Computed values

formula & system & theory & remark & result \\
\hline
Ge dangling bond (backed by two O and one Ge) with P in place of the Ge near the interface of GeO2 on Ge(001) (model 2) & 1.2 angstroms inside the GeO$_{2}$ (amorphous) from interface 1 & HSE06 & one site in one model; the defect moves or rebonds away from this site; its depth differs with its charge; this method missed its lab check & thermodynamic charge-state transition energy (+2/0) from the top of the germanium valence band 0.14 eV \\
B_Ge at a Ge dangling-bond site backed by three Ge atoms near the Ge(001)/Al$_{2}$O$_{3}$ interface & depth 0.5 Å in the Ge, lower (001) face against Al$_{2}$O$_{3}$, interface 2 & TASK & one site in one model; the same calculation in HSE06 missed its lab check & thermodynamic charge-state transition energy (0/-1) from the top of the germanium valence band 0.41 eV \\
V_O–2H complex near the HfO$_{2}$/Ge(001) interface & 0.4 Å deep in a-HfO$_{2}$ from interface 1 (top (001) surface of Ge) & r2SCAN & one site in one model; the passivant doesn't stay bonded at the defect; includes a wider rearrangement of the stack; the same calculation in HSE06 missed its lab check & thermodynamic charge-state transition energy (+2/0) from the top of the germanium valence band 0.25 eV \\